* amorphous InGaZnO4 (cooled at 270 K/ps), O atom (neighbours Zn at 1.89 Å (which has 4 O), Zn at 1.94 Å (4 O), Zn at 2.12 Å (5 O), In at 2.14 Å (5 O)), defect-free, quenched sample 4, 1 eV broadening, energy scale calibrated to ZnO's measured peak: LAK with a full core hole on r2SCAN geometries (remark: such values missed their lab check; a learned potential made the glass) oxygen K-edge XAS onset (0.25 Mb cross-section threshold) 531.59 eV, O K-edge absorption centroid position in the 528–548 eV window 538.66 eV, energy of the 1st of 2 peaks in the oxygen K-edge X-ray absorption spectrum 533.9 eV, O K-edge XAS peak position (peak 2 of 2) 538.6 eV
* 4H-SiC [P63mc], B on Si's site next to B on Si's site, 4H polytype, charge -1, spin 1/2, on the hexagonal site of Si and the hexagonal site of Si, about C1 symmetry, nucleus: Si with 4 C at 1.87 to 1.90 Å, 1.87 Å from the atom with the most spin, mean of 2 alike: PBEsol on HSE06 geometries net unpaired spin inside the atomic Voronoi polyhedron 0.013 electrons
* Si3N4 on Si(001), Si atom (bonded to 3 Si at 2.44 to 2.61 Å; 2.6 Å from the defect's centre; 1.9 Å into the Si from the interface) at a Si vacancy with added 2 H (charge 0; 4.3 Å into the Si from the interface) in a stack: HSE06 hybrid DFT (remark: one small model of the interface) IAO-derived net atomic charge q(Si) in the ground state -0.04 e
* an isolated pair of neutral Rh and Sb atoms, lowest electronic state found, relative to the separate atoms: scalar-relativistic CCSD(T) (remark: not checked against measurements) interaction energy ΔE_int at 1 Å 258.9 eV, interaction energy ΔE_int at 1.1 Å 168.8 eV, interaction energy ΔE_int at 1.2 Å 109.0 eV, interaction energy ΔE_int at 1.3 Å 69.76 eV, interaction energy ΔE_int at 1.4 Å 43.89 eV, interaction energy ΔE_int at 1.5 Å 26.64 eV
* m-HfO2, nitrogen-nitrogen pair (N_O–N_O), charge +2, spin 1, on the O site with 3 Hf at a mean 2.08 Å and the O site with 3 Hf at a mean 2.08 Å, about C1 symmetry, nucleus: Hf with 5 O at 2.01 to 2.16 Å and 2 N at 2.22 to 2.35 Å, 2.22 Å from the atom with the most spin: DD-PBE0 on HSE06 geometries (remark: the isotropic part lacks core polarization) A_iso(¹⁷⁷Hf) -15.0 MHz, ¹⁷⁷Hf anisotropic hyperfine parameter b (A∥ = a + 2b) 4.80 MHz
* N2 adsorbed on Si-terminated TiSi(210) (axes b < c < a): RPBE//rev-vdW-DF2 (remark: the same calculation in rev-vdW-DF2 missed its lab check on binding energies) adsorption free energy in the harmonic approximation at 200 °C and 10 Pa 0.78 eV, adsorption free energy in the harmonic approximation at 300 °C and 10 Pa 0.99 eV, adsorption free energy in the harmonic approximation at 400 °C and 10 Pa 1.20 eV
* reaction Ru(dmbd)(CO)3* → Ru(CO)3* + dmbd* on Ru(0001) precovered with 0.6 dmbd per nm², 1.59 nm² cell, dmbd: 2,3-dimethylbutadiene: RPBE//rev-vdW-DF2 (remark: DFT didn't follow the whole path) ETS relative to the gas-phase reactant 0.40 eV
* sliding α-In2Se3 vdW bilayer (outer cation planes fourfold coordinated, initial stacking AbBcA BaCcB, final stacking AbBcA CbAaC), ε_biaxial = +4%, registry given bottom first, anions in caps: r2SCAN+rVV10 (remark: not checked against measurements) γDW (shear, Frenkel-Kontorova) 0.704 eV/nm, Frenkel-Kontorova tensile soliton energy 1.286 eV/nm, tensile domain wall width (Frenkel-Kontorova model) 5.15 nm
* bare CoSi2(111), ending in a Si-Co-Si trilayer, Zr atom (in Cl3Zr; bonded to 3 Cl, and to 4 Si and 3 Co of the surface) of reacted ZrCl4 (split into Cl3Zr (on Co and Si) and Cl (on Co and Si)), coverage 0.91 per nm²: PBEsol ΔSCF on r2SCAN+rVV10 geometries (remark: not checked against measurements; other products may be lower; less sure for a transition metal in a compound) XPS chemical shift of Zr 3d5/2 vs. Zr bonded to 4 Cl in ZrCl4(g) (adsorbate-free surface work function added) -3.68 eV
* Ge(100)-2×1:H, with a single H on every dimer atom, reaction Ge-H* + SnCl4 → Ge-Cl* + SnHCl3, lateral cell area 1.28 nm², under 10 Pa of gas: transition-state theory on rev-vdW-DF2//r2SCAN+rVV10 (remark: this method missed its lab check on sticking probabilities) log10 of the net rate per site in s⁻¹ at 150 °C, ignoring competing reactions -4.5, log10 of the net rate per site in s⁻¹ at 250 °C, ignoring competing reactions -3.6, log10 of the net rate per site in s⁻¹ at 350 °C, ignoring competing reactions -2.9, log10 of the net rate per site in s⁻¹ at 450 °C, ignoring competing reactions -2.5
* single NO molecule on free-standing 1L h-BN with a triangular N-centred four-atom vacancy whose 6 edge atoms are replaced by O, in its physisorption well on the way out: rev-vdW-DF2 on r2SCAN+rVV10 geometries total magnetic moment μ_tot (spin contribution) 1 Bohr magnetons
* Sb on Sn's site beside a vacancy of S in free-standing monolayer 1T-SnS2: HSE06 hybrid DFT (remark: the defect holds the carrier little better than the perfect sheet does; such values missed their lab check) (2+/+) level relative to the valence band maximum -0.04 eV, (2+/+) level's depth below the conduction band minimum 2.56 eV, charge-state transition energy E(+2/+1) on the absolute vacuum scale -7.48 eV
* one Ga atom on free-standing pristine monolayer 1T-HfSe2: HSE06+rVV10 on r2SCAN+rVV10 geometries (remark: the same calculation in r2SCAN+rVV10 missed its lab check) binding energy at the most stable site, relative to the free atom (positive = bound) 2.20 eV
* reaction SiS2(g) + e⁻ → SiS⁺(g) + S⁻(g) + e⁻: CCSD(T)//ωB97X-D3(BJ) (remark: not checked against measurements) thermochemical threshold at 0 K 11.68 eV
* β-Si3N4 [#176], substitutional carbon impurity at the nitrogen site (C_N), charge 0, spin 1/2, on the N site with 3 Si at a mean 1.73 Å, about C3h symmetry, nucleus: Si with 4 N at 1.73 to 1.74 Å, 3.38 Å from the atom with the most spin, mean of 6 alike: r2SCAN on HSE06 geometries net unpaired spin inside the atomic Voronoi polyhedron 0.000 electrons
* RuCp2 adsorbed on Si(100)-(2×1), with one H on each dimer atom, coverage 0.85 per nm², intact: r2SCAN+rVV10 net Bader charge of the adsorbate 0.00 e, VL shift upon adsorption -0.25 eV
* gaseous IrOF4, name: tetrafluorooxoiridium: PBE0-D3(BJ)//ωB97X-D3(BJ) (remark: not checked against measurements) vertical ionization energy 11.89 eV, adiabatic ionisation energy 11.39 eV, vertical electron affinity 3.72 eV, EA_ad 4.43 eV, VDE of the anion 4.87 eV
* IrHF2 + F⁻ channel of DEA to gaseous IrHF3: ωB97M-V//ωB97X-D3(BJ) (remark: not checked against measurements) thermochemical threshold at 0 K -0.51 eV
* gas-phase reaction Hf(SiMe3)(OMe)3 → Hf(OMe)3 + SiMe3: PBE0-D3(BJ) (remark: not checked against measurements) bond dissociation enthalpy (BDE) at 298 K 254.7 kJ/mol, entropy of reaction at 298 K and 1 bar 200 J/(mol K)
* gas-phase reaction Ti(CH3)2Cp2 → TiCp2 + C2H6: rev-vdW-DF2//PBE0-D3(BJ) (remark: not checked against measurements) ΔrH(298 K) 56.2 kJ/mol
* gas-phase electron-impact dissociative ionization Sb(OH)3 + e⁻ → OH⁺ + Sb(OH)2 + 2e⁻: PBE0-D3(BJ)//ωB97X-D3(BJ) (remark: not checked against measurements) thermochemical threshold at 0 K 16.67 eV
* oxidative addition reaction [Rh(cod)(acac)] + H2 → [RhH2(cod)(acac)] in the gas phase, acac: acetylacetonate, cod: 1,5-cyclooctadiene: PBE0-D3(BJ)//ωB97X-D3(BJ) (remark: the same calculation in ωB97M-V missed its lab check on transition metals' reaction enthalpies; a species has a lower, rearranged form) ΔrH(298 K) 57.8 kJ/mol
* 3R-MoS2 [#160], substitutional chlorine impurity at the sulfur site (Cl_S), Wyckoff 3a site, 3-fold coordinated by Mo, mean neighbour distance 2.40 Å: r2SCAN+rVV10 with HSE06 band edges (remark: this method missed its lab check) highest thermodynamically stable charge state 1 e
* amorphous In2O3, O atom (bonded to 4 In; 3.58 Å from the defect) at interstitial H (charge +1; as a hydroxyl; nearest metals In at 2.9 Å, In at 2.9 Å, In at 2.9 Å, In at 3.1 Å and In at 3.1 Å): r2SCAN meta-GGA (remark: such values missed their lab check; a learned potential made the glass) NQCC C_Q for ¹⁷O -1.98 MHz, η (EFG) 0.56
* Al3Li [Pm-3m], antisite disorder, long-range order parameter 0.00, where 1 is ordered and 0 random: GGA-PBEsol RMS atomic displacement from lattice sites 0.04 Å, largest principal strain against the perfect crystal at equal volume (in any cell, uncertain by up to 2 points) 0.5 %
* SiClN(C(CH3)(NCH(CH3)2))(CH(CH3)2) on the Co/Si-terminated CoSi(100) surface: optB88-vdW//rev-vdW-DF2 (remark: the same calculation in rev-vdW-DF2 missed its lab check) formation energy, gas references CH4, NH3, SiH4, HCl and H2 3.41 eV
* ZB Al0.75Sc0.25N:Hf,C (8.33% of cations replaced by Hf, 8.33% of anions by C), fully relaxed, single Al32Sc12Hf4C4N44 SQS: DFT-LDA (remark: not checked against measurements) a-axis lattice parameter 4.516 Å
* wurtzite GaN [P63mc], Li on Ga's site, charge +1, spin 3/2, about Cs symmetry, nucleus: N with 3 Ga at 1.95 Å and 1 Li at 2.20 Å, with the most spin, mean of 3 alike: HSE06 hybrid DFT (remark: a lower, rearranged state exists; the ground state is unsure) spin-up minus spin-down p occupation in the atom's PAW sphere 0.481 electrons
* gas-phase reaction MoCl3(NH2)2 → MoCl2(NH2)2 + Cl: PBE0-D3(BJ) Mo-L bond length in the reactant (L = leaving ligand, bound through Cl) 2.305 Å, total Wiberg-Mayer bond order to the dissociating ligand 0.83, relaxed force constant of the cleaved bond, before cleavage 193 N/m, Bader charge of the leaving ligand in the reactant -0.52 e, electronic dissociation energy to unrelaxed fragments 323 kJ/mol
* bare Cu(111) surface, bis(ethylcyclopentadienyl)ruthenium adsorbed on a full inhibitor layer of iodoethane (bound by EtI → C2H5* + I*; 2.7 per nm²), lateral cell area 1.48 nm², under 10 Pa of gas: transition-state theory on optB88-vdW//r2SCAN+rVV10 (remark: not checked against measurements; with estimated vibrations) log10 of the fractional coverage of physisorbed or chemisorbed intact molecules in equilibrium with the gas at 250 °C, not counting reactions -6.7
* a (110) superlattice of rutile TiO2 and HfO2, 3 and 1 cation planes in turn, stress-free, space group Pm, the ideal rutile cell's axes a ≤ b: r2SCAN+rVV10 (remark: not checked against measurements; the rutile cell can't hold a distortion that may lower it; the cell is polar, so this may be a frozen ferroelectric's response; undoped rutile TiO2 comes out much too soft) formal-charge ionic polarization 7.4 μC cm⁻²
* pristine TiN(100), full inhibitor layer of hexanethiol (bound by HexSH → C6H13S* + ½ H2), 5.6 molecules per nm² in a 1.78 nm² surface cell: r2SCAN+rVV10 mean d_S-Ti at the adsorbate-surface interface 2.61 Å, mean Bader charge of the largest adsorbed fragment of a molecule -0.52 e, change in the cell's dipole moment from the uninhibited surface (positive if its positive end points outward) -0.89 e Å